Computed values

When 1L-gallium selenide/1L-bismuth telluride is calculated with HSE06 with a spin-orbit shift, the calculated band gap of Bi2Te3 is 0.439 eV and the calculated band gap of GaSe is 2.983 eV.
We ran HSE06 with a spin-orbit shift on 1L-Bi2Te2Se/1L-In2Se3-tet and found that its calculated band gap of In2Se3-tet is 1.504 eV and its calculated band gap of Bi2Te2Se is 0.506 eV.
We ran HSE06 with a spin-orbit shift on 1L-bismuth selenide/1L-tungsten diselenide (remark: unreliable, as it has next to no gap) and found that its calculated band gap of WSe2 is 1.720 eV and its calculated band gap of Bi2Se3 is 0.792 eV.
When 1L-Bi2Te2Se/1L-zirconium nitride bromide is calculated with HSE06 with a spin-orbit shift, the calculated band gap of ZrNBr is 2.579 eV and the calculated band gap of Bi2Te2Se is 0.506 eV.
When 1L-bismuth tellurochloride/1L-platinum dioxide is calculated with HSE06 with a spin-orbit shift, the calculated band gap of PtO2 is 3.463 eV and the calculated band gap of BiTeCl is 1.337 eV.
We ran HSE06 with a spin-orbit shift on 1L-Bi2Te2Se/1L-tungsten diselenide and found that its calculated band gap of WSe2 is 1.720 eV and its calculated band gap of Bi2Te2Se is 0.506 eV.
When 1L-tin diselenide/1L-lead iodide is calculated with HSE06 with a spin-orbit shift, the calculated band gap of PbI2 is 2.450 eV and the calculated band gap of SnSe2 is 1.452 eV.
When 1L-MoSi2N4/1L-BiClTe is calculated with HSE06 with a spin-orbit shift, the calculated band gap of BiClTe is 1.337 eV and the calculated band gap of MoSi2N4 is 2.396 eV.
When 1L-antimonene/1L-bismuth oxybromide is calculated with HSE06 with a spin-orbit shift (remark: unreliable, as it has next to no gap), the calculated band gap of BiOBr is 3.008 eV and the calculated band gap of antimonene is 1.466 eV.
We ran HSE06 with a spin-orbit shift on 1L-GeBi2Te4/1L-gallium(II) sulfide and found that its calculated band gap of GaS is 3.297 eV and its calculated band gap of GeBi2Te4 is 0.532 eV.
When 1L-PtSeS/1L-lead iodide is calculated with HSE06 with a spin-orbit shift, the calculated band gap of PbI2 is 2.450 eV and the calculated band gap of PtSeS is 2.111 eV.
When 1L-BiBrTe/1L-MgAl2Se4 is calculated with HSE06 with a spin-orbit shift, the calculated band gap of MgAl2Se4 is 2.101 eV and the calculated band gap of BiBrTe is 1.226 eV.